ZrRuIr2 (P4/mmm) | r²SCAN | shortest Ru–Ir bond length 2.79 Å | shortest Zr–Ir bond length 2.79 Å
orthorhombic Hf3ZrCo (Cmmm, No. 65) | r²SCAN | shortest Hf–Co bond length 2.52 Å | shortest Hf–Zr bond length 3.19 Å
LaAlSn (P3m1) | r²SCAN | shortest Al–Sn bond length 2.69 Å | shortest La–Al bond length 3.22 Å
K2CoCl4F2 (C2/m) | r²SCAN+U | shortest Co–F bond length 1.79 Å | shortest Co–Cl bond length 2.25 Å | shortest K–F bond length 2.73 Å
monoclinic Na3PrI6 (C2, No. 5) | r²SCAN+rVV10 | shortest Pr–I bond length 3.14 Å | shortest Na–I bond length 3.16 Å
MnPd4Cu4 (I4/mmm) | r²SCAN | shortest Mn–Pd bond length 2.56 Å | shortest Pd–Cu bond length 2.63 Å
orthorhombic ScZr2C2 (Immm, No. 71) | r²SCAN | shortest Zr–C bond length 2.25 Å | shortest Sc–C bond length 2.39 Å
cubic MgMoFe4 (F-43m, No. 216) | r²SCAN | NN Fe–Fe separation 2.40 Å | shortest Mg–Fe bond length 2.83 Å | shortest Mo–Fe bond length 2.83 Å
SrBSe3 (P21/c) | r²SCAN+rVV10 | shortest B–Se bond length 1.92 Å | shortest Sr–Se bond length 3.16 Å
SrLaPd2Sb2 (P63/mmc) | r²SCAN+rVV10 | shortest Pd–Sb bond length 2.63 Å | shortest La–Sb bond length 3.35 Å | shortest Sr–Pd bond length 3.44 Å
Ti4PdAg (P4/mmm) | r²SCAN | shortest Ti–Pd bond length 2.78 Å | NN Ti–Ti separation 2.80 Å | shortest Ti–Ag bond length 2.91 Å
Ba2InGa (Amm2) | r²SCAN | NN Ga–Ga separation 2.58 Å | shortest In–Ga bond length 2.72 Å | shortest Ba–Ga bond length 3.43 Å | shortest Ba–In bond length 3.60 Å
orthorhombic LaRhIn2 (Cmcm, No. 63) | r²SCAN | shortest La–Rh bond length 2.66 Å | shortest Rh–In bond length 2.83 Å
monoclinic Ca3SbO6 (C2/m, No. 12) | r²SCAN | shortest Sb–O bond length 1.97 Å | shortest Ca–O bond length 2.27 Å
cubic Mn (Im-3m, No. 229) | r²SCAN | NN Mn–Mn separation 2.69 Å
triclinic C14H18CuMo4N10O13 (P-1, No. 2) | r²SCAN+rVV10 | shortest N–H bond length 1.02 Å | shortest C–H bond length 1.07 Å | shortest C–N bond length 1.31 Å | shortest Mo–O bond length 1.70 Å | shortest Cu–N bond length 1.94 Å
orthorhombic CaRhAl (Pnma, No. 62) | r²SCAN | shortest Rh–Al bond length 2.53 Å | shortest Ca–Rh bond length 2.95 Å
rhombohedral Ca2MgPt3 (R-3m, No. 166) | r²SCAN | shortest Mg–Pt bond length 2.64 Å | shortest Ca–Pt bond length 3.08 Å
Ce5ThS6 (C2/m) | r²SCAN | shortest Th–S bond length 2.87 Å | shortest Ce–S bond length 2.89 Å
monoclinic AlSbI6 (C2/m, No. 12) | r²SCAN+rVV10 | shortest Al–I bond length 2.48 Å | shortest Sb–I bond length 2.74 Å
monoclinic Sr4GeSb (C2/c, No. 15) | r²SCAN | shortest Sr–Ge bond length 3.23 Å | shortest Sr–Sb bond length 3.41 Å
KGeICl2 (P21/m) | r²SCAN+rVV10 | shortest Ge–Cl bond length 2.31 Å | shortest Ge–I bond length 2.76 Å | shortest K–Cl bond length 3.15 Å
CsIBr2 (R-3m) | r²SCAN+rVV10 | shortest I–Br bond length 2.72 Å | shortest Cs–Br bond length 3.62 Å
tetragonal Hf2Fe2CoIrAl2 (P-4m2, No. 115) | r²SCAN | shortest Hf–Co bond length 2.59 Å | shortest Hf–Fe bond length 2.59 Å | shortest Fe–Al bond length 2.62 Å | shortest Ir–Al bond length 2.63 Å